r2SCAN+rVV10 gives the (11-20) surface of BaCaAs2 in P-6m2 (14.2 Å film) (remark: doubtful: it includes the strain energy of another functional's geometry) a surface energy of 0.92 J/m².
HSE06 hybrid DFT predicts that a Re atom occupying an Al lattice site (Re_Al) in A15 V3Al (1 of 8 replaced) (remark: doubtful: it includes the strain energy of another functional's geometry) has a substitution energy of -1.15 eV.
PET-OMAD-S (machine-learned potential) gives Zr2AlSi2 in Immm a volume of 16.9 Å³ per atom.
HSE06 hybrid DFT gives the (1 0 0) tetragonal Mg2HfGa5 surface in I4/mmm (d_slab = 10.0 Å) (remark: doubtful: it includes the strain energy of another functional's geometry) a surface energy of 0.94 J/m².
HSE06 hybrid DFT predicts that Co2ZnSn4 in R-3m has a density of states within about 0.4 eV of the Fermi level of 0.372 states/eV per atom.
MACE-MPA-0 (machine-learned potential) gives monoclinic Ge3ZnO4 in Pm (remark: doubtful: it includes the strain energy of another functional's geometry) an energy of formation of -1.25 eV per atom.
r2SCAN+rVV10 gives the (11-20) rhombohedral MoGeO2 surface in R-3m (d_slab = 5.6 Å) a density of states within about 0.2 eV of the Fermi level of 0.261 states/eV per atom.
r2SCAN meta-GGA gives a neutral Se monovacancy (V_Se) (site 6 of 7) in monoclinic Cd7HgSe7Te in Cm (32-atom supercell, referenced to the pure elements) a defect formation energy of 1.94 eV.
DFT (PBEsol) gives a Re atom occupying a Mo lattice site (Re_Mo) in orthorhombic TaMoIr2Co4 in Amm2 (1 of 4 replaced) a substitution energy of 0.27 eV.
HSE06+D3(BJ) predicts that monoclinic Hf3S2Se3Te in Cm has a calculated widest gap near the Fermi level of 0.687 eV and a calculated gap between filled and empty levels of 0.687 eV.
HSE06 hybrid DFT predicts that rhombohedral YScCSe in R3m has a mean electron mass of 0.32 electron masses.
r2SCAN meta-GGA gives a Mn atom occupying a Hf lattice site (Mn_Hf) in cotunnite hafnium dioxide in Pnma (1 of 8 replaced) a substitution energy of 6.29 eV.